DFT results

According to at 1064 nm, LDA carried to HSE06's gap by Miller's rule, Rb2KTaOS3 (Cm) (wavelength: 1064) has a maximum phase-matched d_eff at 1064 nm of 7.42 pm/V, a phase-matched figure of merit d_eff²/n³ at 1064 nm of 8.297 pm²/V², a d_powder(1064 nm) of 5.88 pm/V and a maximum second-order NLO coefficient d with the second harmonic co-polarized with the 1064 nm pump of 8.99 pm/V.
At the HSE06 level, MgLiBN2 (I-4m2, no. 119) shows a low-frequency dielectric constant of 5.3.
At the HSE06+D3 level, CuIn3S5 (C222) shows an average volume per atom of 23.5 A^3/atom.
At the r2SCAN level, WMgP2 (P6_3/mmc, no. 194) shows a formation energy from the elements of -0.50 eV atom⁻¹.
At the r2SCAN level, KSeO2F (P2_1/m, no. 11) shows a magnetic moment of 0.00 Bohr magnetons per atom.
At the r2SCAN level, ZrCu2P2 (P-3m1) shows a lowest plasma frequency ωp along any direction of 2.48 eV, an ωp (maximum over directions) of 3.19 eV, a root-mean-square Fermi speed ⟨v_F²⟩^(1/2) of 6.34 10⁵ m/s, a resistivity–MFP product of 42.9 10⁻¹⁶ Ω m², a (ρλ)_min (best transport axis) of 32.0 10⁻¹⁶ Ω m² and a ρλ figure of merit along the least favorable axis of 51.7 10⁻¹⁶ Ω m².
According to PBE, Sr3Mg2Cu2P4 (P-3m1) has a hole effective mass in the heaviest direction of 31.23 m₀, a hole density-of-states effective mass of 0.95 m₀, an energy separation between the highest and second-highest valence bands at the VBM k-point of 0.00 eV, a minimum VB1–VB2 splitting over states near the VBM of 0.00 eV and an electron Fermi surface complexity factor of 2.9.
According to HSE06, Mg6SbAsN2 (P4/mmm) has a calculated Eg^dir of 1.69 eV, a calculated E_gap with SO coupling of 1.58 eV, a density of 3.94 g cm⁻³ and a formation energy with respect to competing phases of 7 meV/atom.